3C-GaP, point defect S_P, Δμi = 0 for all elements, relative to the elemental phases | rev-vdW-DF2 with HSE06 band edges (remark: not checked against measurements) | formation energy with Fermi level in mid gap: -0.02 eV | most stable charge with Fermi level in mid gap: 1 e
GeSi3 (P-4m2, #115), point defect B_Si, at the 1c position of the ordered alloy, a site surrounded by 4 Si at 2.36 Å on average, with chemical potentials set to their elemental values | r2SCAN with HSE06 band edges (remark: not checked against measurements) | formation energy with Fermi level in mid gap: 0.68 eV | most stable charge with Fermi level in mid gap: -1 e